* SrZn6 in P4/mmm: rMS-RPBEl volume 20.3 Å³/atom
* Cs2TeCl4I2 in I4/m: PET-OMat-S (machine-learned potential) shear modulus (Hill average) 2.59 GPa, Young's modulus (Hill average) 6.50 GPa, elastic constant C11 10.75 GPa, elastic constant C12 1.74 GPa, elastic constant C13 2.40 GPa, elastic constant C33 6.28 GPa
* orthorhombic Fe3Ni4Pt in Pmmm: WC density of states within about 0.2 eV of the Fermi level 0.864 states/eV per atom, spin polarisation near the Fermi level -55.03 %, largest spin moment on one atom 2.833 μB
* tetragonal IrNi2PtW2 in P4mm: PET-OMat-S (machine-learned potential) formation energy -0.04 eV/atom